| formula | space group | functional | volume [Å³ per atom] |
|---|---|---|---|
| Mg2TiTa3O12 | Cmm2 | r²SCAN | 11.3 |